{"compound": "hexagonal LaPt₃Ga₂", "space_group": "P6/mmm, #191", "method": "DFT (r2SCAN)", "occupation n_4s per Ga atom": 1.1, "EF-referenced center of mass of the occupied Ga 4s partial DOS [eV]": -7.59, "occupation n_4p per Ga atom": 2.2, "EF-referenced center of mass of the occupied Ga 4p partial DOS [eV]": -4.14}
{"compound": "CaSn4Te5", "space_group": "Immm", "method": "r2SCAN+rVV10", "occupation n_5s per Sn atom": 1.9, "occupied Sn 5s band centre relative to the VBM [eV]": -6.46, "occupation n_5p per Sn atom": 1.9, "occupation n_5s per Te atom": 1.8, "occupied Te 5s band centre relative to the VBM [eV]": -11.61, "occupation n_5p per Te atom": 4.5}
{"compound": "orthorhombic Sn₂OBrF", "space_group": "Cmme, #67", "method": "DFT (r2SCAN)", "occupation n_5s per Sn atom": 1.8, "occupied Sn 5s band centre relative to the VBM [eV]": -4.38, "occupation n_5p per Sn atom": 1.0, "occupied Sn 5p band centre relative to the VBM [eV]": -3.69, "occupation n_2p per O atom": 5.0, "occupied O 2p band centre relative to the VBM [eV]": -4.07}
{"compound": "tetragonal Ca₂ZrF₈", "space_group": "I4̄2m, #121", "method": "DFT (r2SCAN)", "occupation n_4d per Zr atom": 1.4, "occupied Zr 4d band centre relative to the VBM [eV]": -2.61, "occupation n_2p per F atom": 5.7, "occupied F 2p band centre relative to the VBM [eV]": -1.30}